{"formula": "Al2 Cu1 Mg1", "sg": "Cmcm", "case": "Ni_{Cu} center, 25% Ni", "xc": "DFT-PBE", "electronic DOS in a window of about ±0.4 eV centered on the Fermi energy [states/eV per atom]": 0.307}
{"formula": "(010) Si5 Sn1 surface", "sg": "Imm2", "case": "11.9 Å film, hydrogen-capped", "xc": "DFT (r2SCAN)", "ionization potential [eV]": 4.40}